| Formula | Symmetry | Method | E_f [eV per atom] |
|---|---|---|---|
| SrCu4Sn2 | I4/mcm | PET-OMat-S (machine-learned potential) | -0.23 |